Computed values

* kotulskite (PdTe) [P63/mmc], W substituting for Pd, 1 in 16: DFT (PBEsol) DOS within ~0.4 eV of EF 0.580 states/eV per atom
* In7P6Sb [No. 160], neutral antimony interstitial, 42-atom cell, from the pure elements: vdW-DF (remark: doubtful: it includes the strain energy of another functional's geometry) energy of formation 3.48 eV
* CuSb3Sr2Zn2 [No. 194], neutral zinc interstitial, 48-atom cell: r2SCAN+rVV10 calculated E_gap (HOMO-LUMO) 0.000 eV
* zirconium tritelluride [No. 11], freestanding sheet, 1 layer: r2SCAN+D3(BJ) DOS within ~0.2 eV of EF 0.265 states/eV per atom
* Mg4Cd4S2AsTe5 [C2], far pair: BEEF-vdW (remark: doubtful: the moment doesn't fit the electron count, so bands are partly filled on this k-mesh) total spin moment ms of the cell 1.893 μB, largest local spin magnetic moment μ_spin 0.275 μB
* Cr2V3W3(010) surface [No. 71], 6.4 Å film: DFT (r2SCAN) work function 4.85 eV
* In3S4 [No. 227]: hybrid DFT (HSE06) calculated band-gap energy 0.00 eV
* TaRu3Al2 [P4/mmm], (110) surface, 8.7 Å film: HISS+SOC calculated band-gap energy 0.00 eV
* Ti4N3 [R-3m], (11-20) surface, 7.4 Å film: DFT (PBEsol) surface formation energy 2.89 J/m2
* CoSe2, (100) film, about 9 Å thick, with S for the outermost Se: DFT (PBEsol) DOS within ~0.2 eV of EF 0.749 states/eV per atom
* AsCs2Tl(010) surface [No. 11], 7.5 Å film: HSE12s calculated band-gap energy 0.83 eV
* PdSn3Sr [No. 107], neutral palladium vacancy, 25-atom cell: r2SCAN+SOC DOS within ~0.4 eV of EF 0.333 states/eV per atom
* ordered In0.25Ga0.25Al0.5Sb [No. 38], neutral antimony vacancy (site 2 of 6), 32-atom cell, from the pure elements: r2SCAN+D4 energy of formation 3.19 eV
* Ir4Cu3O12 [Im-3], neutral Cu-on-Ir antisite, 38-atom cell, from the pure elements: r2SCAN+rVV10 energy of formation 0.67 eV
* double perovskite CaF6He2Zr(110) surface, 12.1 Å film: DFT (r2SCAN) ionization energy 9.16 eV
* FeTi2(100) surface [No. 139], 8.9 Å film: DFT (PBEsol) total magnetic moment per atom 0.19 μB per atom
* RhSb [Pnma], (001) surface, 9.5 Å film: DFT (PBEsol) surface formation energy 1.18 J/m2
* Pd3CuZn [Cmcm], (001) surface, 8.1 Å film: DFT (PBEsol) DOS within ~0.2 eV of EF 0.538 states/eV per atom
* Cd2MgSTe2(11-20) surface [No. 156], 4.4 Å film: DFT (r2SCAN) surface formation energy 0.26 J/m2
* IrPt2S6 [C2/m], neutral Pt vacancy, 27-atom cell: rVV10 DOS within ~0.4 eV of EF 0.454 states/eV per atom
* La3N3Pd2Si2(100) surface [No. 139], 7.7 Å film: PET-OMAD-S (machine-learned potential) surface formation energy 0.99 J/m2
* BaRuPtO6 [P312]: MACE-MPA-0 (machine-learned potential) V/N 15.9 Å³ per atom
* tetragonal lanthanum niobate, zinc substituting for niobium, 1 in 10: SevenNet-0 (machine-learned potential) energy of substitution 9.44 eV
* ordered RbCl0.2I0.8(001) surface [No. 71], 12.7 Å film: DFT (r2SCAN) mean nearest-neighbour distance 3.556 Å, vertical distance between the film's topmost and bottommost nuclei 10.16 Å, smallest interatomic separation 3.439 Å
* niobium pentoxide [No. 12], chromium substituting for niobium, 1 in 8: DFT (PBEsol) total spin moment ms of the cell 1 μB, largest local spin magnetic moment μ_spin 0.719 μB
* MoS4V, chlorine substituting for sulfur (next to 2 Mo and 1 V) in a sheet, 1 in 24: r2SCAN+SOC (remark: doubtful) work function 5.96 eV
* In3Pt5 [No. 55]: PET-OMat-S (machine-learned potential) bulk modulus B 160 GPa
* Mg8AuAl2 [Immm], (001) surface, 21.4 Å film: BEEF-vdW surface formation energy 0.76 J/m2
* MgTlO6I [P312], (11-20) surface, 5.2 Å film: hybrid DFT (HSE06) calculated band-gap energy 3.15 eV
* AgSc6Zr2, (10-10) slab, about 15 Å thick (on the ordered crystal's own axes), with Lu for the outermost Sc: DFT (r2SCAN) work function 3.59 eV
* Rb2NaMnF6 [I4/mmm]: N12 largest local spin magnetic moment μ_spin 3.575 μB
* Cs2O13V5 [No. 107], neutral oxygen vacancy (site 4 of 4), 40-atom cell: hybrid DFT (HSE06) calculated E_gap (HOMO-LUMO) 2.174 eV, total spin moment ms of the cell 2 μB, largest local spin magnetic moment μ_spin 0.723 μB